{"compound": "AsMgNa", "space_group": "P4/nmm, tetragonal", "system": "-2% isotropic strain within the (001) plane", "method": "GGA-PBEsol", "strain normal to the (001) plane [%]": 1.171}
{"compound": "MoNbSi", "space_group": "P3m1, trigonal", "method": "r2SCAN meta-GGA", "formation energy [eV per atom]": 0.09}